According to r2SCAN+rVV10, LaIrSb (lanthanum iridium antimonide) (I4_1md) has a theoretical band gap of 0.00 eV.
At the DFT-r2SCAN level, Ag2Cu2O3 (silver copper oxide) (I4_1/amd) shows an electrons per atom (filled shells, Ag 4d) of 9.7, a band centre from the valence band top (filled shells, Ag 4d) of -3.75 eV, an electrons per atom (filled shells, Cu 3d) of 9.2, a band centre from the valence band top (filled shells, Cu 3d) of -2.84 eV, an electrons per atom (filled shells, O 2p) of 5.1 and a band centre from the valence band top (filled shells, O 2p) of -4.32 eV.